1. Pd2Fe3Ni2 intermetallic in R3m: DFT (PBEsol) total magnetic moment per atom 1.45 μ_B/atom
2. magnesium tin oxide (Mg6SnO8) in Fm-3m: DFT (PBEsol) (remark: without LO-TO splitting) highest Γ-point phonon frequency 608 cm-1
3. Nb2Ta5 intermetallic in R-3m: DFT (r2SCAN) density ρ 14.32 g/cc, ⟨dNN⟩ 2.843 angstrom, unit-cell edge length a 4.674 angstrom, cell parameter along the c axis 20.05 angstrom, average Ta-site bond length (8 nearest neighbors) 2.864 angstrom
4. Mn2Fe3Pt2Ni intermetallic in Pmm2, P = 9 GPa: PBEsol+DMFT (remark: not the ground state) maximum dynamically screened moment of a d shell in the paramagnetic state 3.537 Bohr magnetons, max. instantaneous d moment 3.710 Bohr magnetons
5. SiH4 in I-43m: DFT (LDA) Hill-averaged shear modulus GH 3.93 GPa, polycrystalline Young's modulus (Hill) 10.29 GPa, elastic tensor component C11 9.63 GPa, elastic tensor component C12 8.63 GPa, elastic tensor component C44 10.82 GPa
6. cobalt palladium nickel silicide (CoPd2NiSi4) in Pm, -2% (001) biaxial strain: DFT (r2SCAN) cell volume per atom 12.9 Å³/atom
7. PuRu3C in Pm-3m: DFT (PBEsol) (remark: without LO-TO splitting) highest Γ-point phonon frequency 482 cm-1
8. indium vanadium oxide (In3VO7) in R3m, -2% (0001) biaxial strain: DFT (PBEsol) strain-induced change in total energy 2.655 meV atom⁻¹, mean in-plane stress (negative in compression) -1.328 GPa